Crystal & Space group & Method & Remark & Result \\
\hline
Fe3Ni & P4/mmm & r²SCAN & metallic, and in good metals electrons carry most of the heat & bulk over shear modulus 2.28; longitudinal sound speed 6.03 km/s; transverse sound speed 3.17 km/s; mean sound speed 3.55 km/s; Debye temperature 467 K; minimum lattice thermal conductivity 1.3 W/(m K) \\
CaLaMnTiO6 & Pc & HSE06 & - & calculated band gap 1.82 eV \\